Calculated properties

According to r2SCAN+rVV10, Ce-substituted ZrO2 with the tetragonal P42/nmc structure and an Ce cation fraction of 12.5% (clamped to the polar phase's (111) plane at -2% biaxial strain, in its own lowest orientation, one quasi-random Zr28Ce4O64 cell) (remark: this method missed its lab check) has an energy relative to the polar Pca21 film of -9.5 meV per formula unit.
At the LDA level, monoclinic (P21/c) ZrO2 with La on 6.25% of the cation sites and Nb on 6.25% of the cation sites (clamped to the polar phase's (001) plane at -2% biaxial strain, in its own lowest orientation, one quasi-random Zr28La2Nb2O64 cell) (remark: not checked against measurements) shows an energy relative to the polar Pca21 film of -5.9 meV per formula unit.
According to HSE06 on r2SCAN+rVV10 geometries, polar orthorhombic (Pca21) ZrO2 with La on 6.25% of the cation sites and compensating vacancies on 1.56% of the O sites (clamped to the polar phase's (111) plane at 0% biaxial strain, in its own lowest orientation, one quasi-random Zr30La2O63 cell) (remark: not checked against measurements) has an energy relative to the polar Pca21 film of 0.0 meV per formula unit.
According to HSE06 on r2SCAN+rVV10 geometries, m-ZrO2 (P21/c) (clamped to the polar phase's (101) plane at +3% biaxial strain, in its own lowest orientation) (remark: not checked against measurements) has an energy relative to the polar Pca21 film of -62.2 meV per formula unit.
According to HSE06 on r2SCAN+rVV10 geometries, Sn-doped monoclinic Hf0.5Zr0.5O2 (P21/c) with 6.25% of cation sites substituted (clamped to the polar phase's (111) plane at 0% biaxial strain, in its own lowest orientation, one quasi-random Hf15Zr15Sn2O64 cell) (remark: not checked against measurements; the monoclinic phase is strongly distorted) has an energy relative to the polar Pca21 film of -3.0 meV per formula unit.
According to r2SCAN+rVV10, Hf0.5Zr0.5O2 (Pca2₁) doped with Ce at 12.5% of the cation sublattice (clamped to the polar phase's (111) plane at -2% biaxial strain, in its own lowest orientation, one quasi-random Hf14Zr14Ce4O64 cell) (remark: not checked against measurements) has an energy relative to the polar Pca21 film of -0.3 meV per formula unit.
At the HSE06 on r2SCAN+rVV10 geometries level, La-doped monoclinic HfO2 (P21/c) with La on 6.25% of cation sites and charge-compensating vacancies on 1.56% of O sites (clamped to the polar phase's (001) plane at +3% biaxial strain, in its own lowest orientation, one quasi-random Hf30La2O63 cell) (remark: not checked against measurements) shows an energy relative to the polar Pca21 film of -88.8 meV per formula unit.
According to LDA, ZrO2:Nd (Pca2₁, 6.25% cation-site substitution, 1.56% of O sites vacant for charge balance) (clamped to the polar phase's (111) plane at 0% biaxial strain, in its own lowest orientation, one quasi-random Zr30Nd2O63 cell) (remark: not checked against measurements) has an energy relative to the polar Pca21 film of 0.0 meV per formula unit.
At the r²SCAN level, polar orthorhombic (Pca21) ZrO2 with In on 6.25% of the cation sites and compensating vacancies on 1.56% of the O sites (clamped to the polar phase's (001) plane at +2% biaxial strain, in its own lowest orientation, one quasi-random Zr30In2O63 cell) (remark: not checked against measurements) shows an energy relative to the polar Pca21 film of -12.9 meV per formula unit.
According to r2SCAN+rVV10, Lu-doped tetragonal (P42/nmc) Hf0.5Zr0.5O2 with Lu on 6.25% of cation sites and compensating vacancies on 1.56% of O sites (clamped to the polar phase's (111) plane at +2% biaxial strain, in its own lowest orientation, one quasi-random Hf15Zr15Lu2O63 cell) (remark: this method missed its lab check; the tetragonal cell is distorted, and is tetragonal only on average) has an energy relative to the polar Pca21 film of 10.3 meV per formula unit.
At the r²SCAN level, HfO2:Sc (Pca2₁, 6.25% cation-site substitution, 1.56% of O sites vacant for charge balance) (clamped to the polar phase's (001) plane at +1% biaxial strain, in its own lowest orientation, one quasi-random Hf30Sc2O63 cell) (remark: not checked against measurements) shows an energy relative to the polar Pca21 film of -5.8 meV per formula unit.
According to PBEsol, Sr-doped monoclinic Hf0.5Zr0.5O2 (P21/c) with Sr on 3.12% of cation sites and charge-compensating vacancies on 1.56% of O sites (clamped to the polar phase's (001) plane at -1% biaxial strain, in its own lowest orientation, one quasi-random Zr16Hf15SrO63 cell) (remark: not checked against measurements) has an energy relative to the polar Pca21 film of -32.3 meV per formula unit.
At the HSE06 on r2SCAN+rVV10 geometries level, Sn-doped antipolar orthorhombic Pbca HfO2 with 6.25% of the cation sites occupied by Sn (clamped to the polar phase's (111) plane at 0% biaxial strain, in its own lowest orientation, one quasi-random Hf30Sn2O64 cell) (remark: not checked against measurements) shows an energy relative to the polar Pca21 film of -11.8 meV per formula unit.
At the PBEsol level, Y-doped tetragonal (P42/nmc) Hf0.5Zr0.5O2 with Y on 12.5% of cation sites and compensating vacancies on 3.12% of O sites (clamped to the polar phase's (111) plane at +2% biaxial strain, in its own lowest orientation, one quasi-random Hf14Zr14Y4O62 cell) (remark: the same calculation in r2SCAN+rVV10 missed its lab check; the polar phase is strongly distorted; the tetragonal cell is distorted, and is tetragonal only on average) shows an energy relative to the polar Pca21 film of -24.4 meV per formula unit.
According to HSE06 on r2SCAN+rVV10 geometries, tetragonal (P42/nmc) Hf0.5Zr0.5O2 with Al on 6.25% of the cation sites and compensating vacancies on 1.56% of the O sites (clamped to the polar phase's (001) plane at +1% biaxial strain, in its own lowest orientation, one quasi-random Hf15Zr15Al2O63 cell) (remark: the same calculation in r2SCAN+rVV10 missed its lab check; the tetragonal cell is distorted, and is tetragonal only on average) has an energy relative to the polar Pca21 film of 3.3 meV per formula unit.
According to HSE06 on r2SCAN+rVV10 geometries, Ba-doped monoclinic Hf0.5Zr0.5O2 (P21/c) with Ba on 3.12% of cation sites and charge-compensating vacancies on 1.56% of O sites (clamped to the polar phase's (001) plane at -1% biaxial strain, in its own lowest orientation, one quasi-random Zr16Hf15BaO63 cell) (remark: not checked against measurements) has an energy relative to the polar Pca21 film of -37.0 meV per formula unit.
At the LDA level, monoclinic (P21/c) HfO2 with Y on 6.25% of the cation sites and Ta on 6.25% of the cation sites (clamped to the polar phase's (001) plane at 0% biaxial strain, in its own lowest orientation, one quasi-random Hf28Y2Ta2O64 cell) (remark: not checked against measurements) shows an energy relative to the polar Pca21 film of -37.6 meV per formula unit.
According to r²SCAN, Lu-doped monoclinic ZrO2 (P21/c) with Lu on 6.25% of cation sites and charge-compensating vacancies on 1.56% of O sites (clamped to the polar phase's (001) plane at +2% biaxial strain, in its own lowest orientation, one quasi-random Zr30Lu2O63 cell) (remark: not checked against measurements) has an energy relative to the polar Pca21 film of -75.6 meV per formula unit.
According to r²SCAN, Sn-doped monoclinic ZrO2 (P21/c) with 6.25% of cation sites substituted (clamped to the polar phase's (001) plane at -2% biaxial strain, in its own lowest orientation, one quasi-random Zr30Sn2O64 cell) (remark: not checked against measurements) has an energy relative to the polar Pca21 film of -39.0 meV per formula unit.
At the r2SCAN+rVV10 level, orthorhombic antipolar Hf0.5Zr0.5O2 (space group No. 61, Pbca) containing zinc on 3.12% of its cation sites and charge-balancing oxygen vacancies on 1.56% of its O sites (clamped to the polar phase's (111) plane at 0% biaxial strain, in its own lowest orientation, one quasi-random Zr16Hf15ZnO63 cell) (remark: not checked against measurements) shows an energy relative to the polar Pca21 film of -10.7 meV per formula unit.